DFT results

We ran r²SCAN on YMgCu4 (F-43m) and found that its elastic constant (C11) is 156 GPa, its elastic constant (C12) is 76.3 GPa and its elastic constant (C44) is 56.9 GPa. When LaRh3Ge2 (P6/mmm) is calculated with r²SCAN, the plasma frequency is 4.46 eV, the rms Fermi velocity is 7.45 ×10⁵ m/s, the resistivity times mean free path is 19.8 ×10⁻¹⁶ Ω m², the lowest plasma frequency is 2.72 eV, the highest plasma frequency is 6.70 eV and the resistivity times mean free path along best axis is 9.40 ×10⁻¹⁶ Ω m².